First-principles data

Within PET-OMat-S (machine-learned potential), CoAuBi3 in P21/m is found to have a shear modulus (Hill average) of 13.46 GPa, a Young's modulus (Hill average) of 36.76 GPa, a Poisson's ratio (Hill average) of 0.366, a longitudinal speed of sound in a polycrystal of 2.346 km/s, a transverse speed of sound in a polycrystal of 1.079 km/s and an elastic Debye temperature of 123.2 K.
Within PET-OMat-S (machine-learned potential), MgZnCuInS4 in I-4 is found to have a shear modulus (Hill average) of 25.70 GPa, a Young's modulus (Hill average) of 67.94 GPa, a highest zone-centre vibration of the computed cell of 339.2 cm⁻¹, an energy of mixing from Mg2CuInS4 and Zn2CuInS4 in the I-42m structure of 0.925 meV/atom, a Poisson's ratio (Hill average) of 0.322 and a longitudinal speed of sound in a polycrystal of 5.074 km/s.
Hg8S5Te3 in P3m1 was studied in Stillinger-Weber (force field), where its shear modulus (Hill average) equals 16.78 GPa, its Young's modulus (Hill average) equals 45.62 GPa, its elastic constant C11 equals 72.88 GPa, its elastic constant C12 equals 42.92 GPa, its elastic constant C13 equals 42.07 GPa and its elastic constant C33 equals 88.12 GPa.
Within r2SCAN, Au2HgGeTeSSe2 in P1 (remark: doubtful: it relaxed to a cell whose proportions differ from the given one's by over 8%) is found to have a shear modulus (Hill average) of 9.08 GPa, a Young's modulus (Hill average) of 23.92 GPa, a Poisson's ratio (Hill average) of 0.318, a longitudinal speed of sound in a polycrystal of 2.122 km/s and a transverse speed of sound in a polycrystal of 1.097 km/s.
RbInSbH in P3m1 was studied in SevenNet-0+D3(BJ) (machine-learned potential), where its shear modulus (Hill average) equals 6.81 GPa, its Young's modulus (Hill average) equals 17.89 GPa, its elastic constant C11 equals 32.23 GPa, its elastic constant C12 equals 13.13 GPa, its elastic constant C13 equals 11.29 GPa and its elastic constant C33 equals 16.88 GPa.
LiIrSe2 in P-3m1 was studied in MACE-MPA-0 (machine-learned potential), where its shear modulus (Hill average) equals 24.72 GPa, its Young's modulus (Hill average) equals 62.61 GPa, its elastic constant C11 equals 142.3 GPa, its elastic constant C12 equals 60.33 GPa, its elastic constant C13 equals 25.85 GPa and its elastic constant C33 equals 29.73 GPa.
Within r2SCAN, TiSi3O8 in Pmmm is found to have a shear modulus (Hill average) of 182.1 GPa, a Young's modulus (Hill average) of 449.7 GPa, a Poisson's ratio (Hill average) of 0.235, a longitudinal speed of sound in a polycrystal of 11.14 km/s and a transverse speed of sound in a polycrystal of 6.556 km/s.
Within SevenNet-0 (machine-learned potential), Ca2Rh6GaSnGe2 in P-6m2 is found to have a shear modulus (Hill average) of 40.58 GPa, a Young's modulus (Hill average) of 110.6 GPa, an elastic constant C11 of 166.5 GPa, an elastic constant C12 of 101.7 GPa, an elastic constant C13 of 116.6 GPa and an elastic constant C33 of 238.2 GPa.
Within SevenNet-l3i5+D3(BJ) (machine-learned potential), HfPtO4 in I41md is found to have a shear modulus (Hill average) of 65.23 GPa, a Young's modulus (Hill average) of 178.6 GPa, an elastic constant C11 of 429.3 GPa, an elastic constant C12 of 29.79 GPa, an elastic constant C13 of 195.5 GPa and an elastic constant C33 of 372.7 GPa.
Within PET-OMat-S (machine-learned potential), TaNbWCu3 in Pm is found to have a shear modulus (Hill average) of 56.19 GPa, a Young's modulus (Hill average) of 152.9 GPa, a Poisson's ratio (Hill average) of 0.360, a longitudinal speed of sound in a polycrystal of 4.594 km/s, a transverse speed of sound in a polycrystal of 2.147 km/s and an elastic Debye temperature of 293.6 K.
Sc3HfN4 in Cmmm was studied in MACE-MPA-0 (machine-learned potential), where its shear modulus (Hill average) equals 175.0 GPa, its Young's modulus (Hill average) equals 414.0 GPa, its Poisson's ratio (Hill average) equals 0.183, its longitudinal speed of sound in a polycrystal equals 8.204 km/s, its transverse speed of sound in a polycrystal equals 5.113 km/s and its elastic Debye temperature equals 744.2 K.
ScTiIr2 in Cmmm was studied in MACE-MPA-0 (machine-learned potential) (remark: doubtful: it relaxed to a cell whose proportions differ from the given one's by over 8%), where its shear modulus (Hill average) equals 56.89 GPa, its Young's modulus (Hill average) equals 154.8 GPa, its Poisson's ratio (Hill average) equals 0.361, its longitudinal speed of sound in a polycrystal equals 4.581 km/s, its transverse speed of sound in a polycrystal equals 2.137 km/s and its elastic Debye temperature equals 284.9 K.